{"formula": "amorphous InGaZnO4", "case": "In atom (with a share of the trapped electrons; neighbours O at 2.09, 2.10, 2.23 and 2.37 Å; nearest metal In at 2.81 Å; 1.96 Å from the defect) at an O vacancy (charge 0; the missing O was bonded to 2 In and 1 Zn; nearest metals In at 1.7 Å, In at 2.0 Å, Zn at 2.6 Å, Ga at 3.4 Å and Ga at 3.7 Å)", "xc": "r²SCAN ΔSCF", "remark": "not checked against measurements; a learned potential made the glass", "indium 3d core-level binding energy minus its mean value in the film without defects [eV]": -0.34}